Simulation summary

LiMg$_{2}$AlTe$_{4}$ (No. 82)
functional: r²SCAN
K$_{0}$: 34 GPa

Fe$_{3}$Co$_{2}$As$_{4}$ (No. 8)
functional: r²SCAN
K$_{0}$: 90 GPa

low clinoferrosilite (FeSiO$_{3}$)
functional: r²SCAN
K$_{0}$: 97 GPa
experiment: bulk modulus = 100 GPa (clinoferrosilite P21/c, isothermal, pressure derivative fixed at 4.3)

Sr$_{10}$Sb$_{2}$Te$_{7}$ (No. 166)
functional: r²SCAN+rVV10
K$_{0}$: 33 GPa

MnTi$_{2}$N$_{3}$ (No. 164)
functional: r²SCAN
K$_{0}$: 236 GPa

KBiSe$_{2}$ (No. 15)
functional: r²SCAN+rVV10
K$_{0}$: 22 GPa

Mg$_{8}$OsAu$_{8}$Sn$_{10}$ (No. 119)
functional: GGA-PBEsol
K$_{0}$: 78 GPa

Gd$_{4}$Au$_{2}$O$_{9}$ (No. 60)
functional: r²SCAN
K$_{0}$: 134 GPa

NaSr$_{23}$B$_{8}$N$_{24}$ (No. 123)
functional: r²SCAN
K$_{0}$: 71 GPa

Fe$_{2}$O$_{3}$ (No. 61)
functional: r²SCAN
K$_{0}$: 196 GPa
experiment: Fe2O3 (haematite, R-3c): bulk modulus = 228 GPa (298 K, K' fixed at 4.0)

Zr6CuAu2 (Fmmm)
functional: r²SCAN
K$_{0}$: 122 GPa

KNd$_{12}$Co$_{12}$Si$_{12}$ (No. 65)
functional: r²SCAN+rVV10
K$_{0}$: 32 GPa

Sr$_{4}$Al$_{5}$SiAsO$_{12}$ (No. 82)
functional: r²SCAN
K$_{0}$: 90 GPa

Sr2NiO4 (I4/mmm)
functional: r²SCAN
K$_{0}$: 125 GPa

Ag$_{4}$Cd$_{2}$Al$_{3}$ (No. 194)
functional: r²SCAN
K$_{0}$: 92 GPa

Bi$_{2}$SCl$_{4}$ (No. 140)
functional: r²SCAN+D4
K$_{0}$: 18 GPa